ZrMo2O8 in Pmn21 by hybrid DFT (HSE06) -> theoretical lowest direct bandgap 4.78 eV
SnMgAsP in I2₁2₁2₁ by hybrid DFT (HSE06) -> theoretical lowest direct bandgap 1.67 eV, theoretical SOC-corrected band gap 1.61 eV
MoZnBaF₇ in P2₁/c by hybrid DFT (HSE06) -> theoretical lowest direct bandgap 4.52 eV
BiMg₂O₆As in Cmcm by hybrid DFT (HSE06) -> theoretical lowest direct bandgap 4.86 eV, theoretical SOC-corrected band gap 4.48 eV, mass density 5.41 g/cm³, formation energy with respect to competing phases 7 meV/atom
Zr3TiO8 in I-42m by r2SCANh -> theoretical lowest direct bandgap 4.95 eV, theoretical SOC-corrected band gap 4.84 eV, mass density 5.66 g/cm³, formation energy with respect to competing phases 23 meV/atom
GaZnPS in R3m by HSE06+D3 -> theoretical lowest direct bandgap 2.95 eV, mass density 4.21 g/cm³, formation energy with respect to competing phases 29 meV/atom
V₂Mg₃O₈ in C2/m by hybrid DFT (HSE06) -> theoretical lowest direct bandgap 4.82 eV; vs experiment: V2Mg3O8 (Cmce): optical gap = 3.85 eV (fundamental absorption boundary, optical absorption)
Li2EuSiTe4 in I-42m by hybrid DFT (HSE06) -> theoretical lowest direct bandgap 1.21 eV
SnHgS₃ in Cmc2₁ by HSE06+D3 -> theoretical lowest direct bandgap 0.68 eV, mass density 6.30 g/cm³, formation energy with respect to competing phases 72 meV/atom
Ga₂SrN₂ in R3̄m by hybrid DFT (HSE06) -> theoretical lowest direct bandgap 1.77 eV
NbCa₃O₆ in Cmc2₁ by hybrid DFT (HSE06) -> theoretical lowest direct bandgap 2.28 eV, theoretical SOC-corrected band gap 2.27 eV
Sc₂S₂O₁₂Se in Pc by hybrid DFT (HSE06) -> theoretical lowest direct bandgap 6.21 eV